{"formula": "reaction MoO2(acac)2(g) + 1/2 N2O(g) → Mo(s) + 7/2 CH3CHO(g) + 3 CO(g) + 1/2 N2(g)", "case": "acac: acetylacetonate", "xc": "CCSD(T) with measured sublimation enthalpies", "reaction enthalpy at 298 K [eV]": 2.56}
{"formula": "reaction Ru(dmbd)(CO)3(g) + 5/4 CH3OH(g) → Ru(s) + 5/4 dmbd(g) + 3/2 CO2(g) + 5/4 HCHO(g)", "case": "dmbd: 2,3-dimethylbutadiene", "xc": "ωB97M-V with measured sublimation enthalpies", "remark": "this method missed its lab check", "reaction enthalpy at 298 K [eV]": 0.02}
{"formula": "reaction Ir(acac)(CO)2(g) + 15/4 O2(g) → Ir(s) + 3 CO2(g) + 4 CO(g) + 2 H2(g) + 3/2 H2O(g)", "case": "acac: acetylacetonate", "xc": "ωB97M(2) with measured sublimation enthalpies", "remark": "the same calculation in ωB97M-V missed its lab check", "reaction enthalpy at 298 K [eV]": -12.72}
{"formula": "reaction Rh(cod)Cp(g) + 26 HCOOH(g) → Rh(s) + 39 CO(g) + 43/2 H2(g) + 13 H2O(g)", "case": "cod: 1,5-cyclooctadiene", "xc": "ωB97M(2) with measured sublimation enthalpies", "remark": "the same calculation in ωB97M-V missed its lab check", "reaction enthalpy at 298 K [eV]": 23.60}